Calculated properties

SCAN predicts that antiperovskite Sr3SnO (uniaxial strain ∥ [001]: +1.6%) has a computed band-gap energy of 0.00 eV.